r2SCAN meta-GGA run on crystalline Ir3Ni electrode on a-HfO2, with 2 interfacial O atoms per nm² (remark: a learned potential made the glass) finished: work function of the parted electrode = 5.868 eV, unrelaxed work of separation = 1.706 J/m²
r2SCAN meta-GGA run on As-doped PdSi(001)/Si(111) interface (As on Si site), sheet concentration of 1.3×10¹⁴ atoms/cm² (remark: an idealized interface; this method failed its lab check) finished: energy relative to the main interface site (in place of Si, in the interior of Si) = 0.62 eV, energy relative to the main interface site (in place of Si, in the sixth atomic layer of Si) = 0.51 eV, energy relative to the main interface site (in place of Si, in the third atomic layer of Si) = 0.31 eV, energy relative to the main interface site (in place of Si, in the second atomic layer of Si) = 0.12 eV, energy relative to the main interface site (in place of Si, in the first atomic layer of Si) = 0.11 eV, energy relative to the main interface site (in place of Si, in the first atomic layer of PdSi) = 0.00 eV
r2SCAN meta-GGA run on W3Tc electrode on a-Al2O3 (remark: a learned potential made the glass; this method failed a lab check: effective work function on HfO₂) finished: effective work function = 4.046 eV
r2SCAN with HSE06 band edges run on largely disordered LuPt electrode on a-HfO2, with 7 interfacial O atoms per nm² (remark: a learned potential made the glass; doubtful) finished: hole barrier = 4.053 eV